Simulation summary

Compound; Symmetry; Case; Functional; Result
ordered PbSe₀.₄Te₀.₆; #12; +0.5% biaxial strain parallel to (001); GGA-PBEsol; "a 14.16 angstrom; b lattice parameter 6.359 angstrom; c lattice constant 9.955 angstrom; ρ_calc 8.271 g/cm3; average distance from each atom to its closest neighbor 3.092 angstrom; d_min(Te–first shell) 3.168 angstrom"
V₄NbC₃; #194; under an applied pressure of 5 GPa; r²SCAN; "a 2.884 angstrom; c lattice constant 23.66 angstrom; ρ_calc 6.483 g/cm3; average distance from each atom to its closest neighbor 2.125 angstrom"
InAlN2; Pna21; -1% uniaxial strain along [010]; r²SCAN; "a 5.735 angstrom; b lattice parameter 6.580 angstrom; c lattice constant 5.373 angstrom; ρ_calc 5.563 g/cm3; average distance from each atom to its closest neighbor 1.950 angstrom; d_min(N–first shell) 1.877 angstrom"
ordered WS₁.₂₅Te₀.₇₅; #8; -2.4% biaxial strain parallel to (100); PBE+D3(BJ); "a 26.75 angstrom; b lattice parameter 3.201 angstrom; c lattice constant 5.483 angstrom; ρ_calc 9.163 g/cm3; average distance from each atom to its closest neighbor 2.469 angstrom; d_min(W–first shell) 2.378 angstrom"
Mg4Ga2O7; P63/mmc; at 16 GPa; GGA-PBEsol; "a 3.141 angstrom; c lattice constant 31.27 angstrom; ρ_calc 4.334 g/cm3; average distance from each atom to its closest neighbor 1.897 angstrom; d_min(Ga–first shell) 1.813 angstrom; maximum first-shell bond length around gallium 2.035 angstrom"
ordered Ga₀.₇₅Al₀.₂₅; #139; under an applied pressure of 16 GPa; GGA-PBE; "a 3.930 angstrom; c lattice constant 7.880 angstrom; ρ_calc 6.442 g/cm3; average distance from each atom to its closest neighbor 2.779 angstrom; d_min(Al–first shell) 2.779 angstrom; maximum first-shell bond length around aluminum 2.783 angstrom"
Al₂NP; #156; uniaxially strained by -1.2% along [1-100]; GGA-PBE; "a 3.460 angstrom; c lattice constant 5.802 angstrom; ρ_calc 2.710 g/cm3; average distance from each atom to its closest neighbor 2.031 angstrom; d_min(P–first shell) 2.255 angstrom; maximum first-shell bond length around phosphorus 2.370 angstrom"
PtPdTe₂; #164; uniaxially strained by -1.2% along [1-100]; GGA-PBEsol; "a 4.146 angstrom; c lattice constant 5.616 angstrom; ρ_calc 10.95 g/cm3; average distance from each atom to its closest neighbor 2.760 angstrom; d_min(Pt–first shell) 2.748 angstrom; maximum first-shell bond length around platinum 2.808 angstrom"